Q: What does DD-RSH-CAM give for Mo substituting for Si in 3C-SiC (space group #216)?
A: The photoluminescence linewidth at room temperature for recombination of a valence-band hole with the defect in charge state 0 is 0.41 eV.